r²SCAN+D3(BJ) predicts that Sb4Se3 in R-3m (+3% biaxial strain in the (0001) plane) has a volume per atom of 28.7 Å³ per atom.

PBEsol+SOC predicts that PbMoF6 in P312 (-3% uniaxial strain along [0001]) has a highest spin moment of any atom of 1.656 Bohr magnetons and a maximum magnitude of the site-projected orbital moment of 0.247 Bohr magnetons.

WC predicts that Ag3LiSc4 in P4/mmm has an electronic density of states near the Fermi level (within about 0.2 eV) of 0.957 states/eV per atom.

PET-OMat-S (machine-learned potential) gives NiMo2Ta in R-3m a lowest optical-branch frequency at the BZ center (negative for an imaginary mode) of -49.64 cm-1.